First-principles data

With optB88-vdW, we obtain for Bi2TaVO8 in I-4m2 (1 + 1 superlattice) (remark: doubtful: it includes the strain energy of another functional's geometry) a formation energy of -2.28 eV/atom.
Calculations on Ag2ZnCdInGa in Pm (1 + 1 superlattice) with HSEsol yield a volume of 18.5 Å³/atom.
Calculations on MoWAg2CuAl3 in P4mm (1 + 1 superlattice) with EAM (force field) yield a bulk modulus of 96 GPa.
With PBEsol+D3, we obtain for KNaPo in P4/nmm a formation energy of -0.92 eV/atom.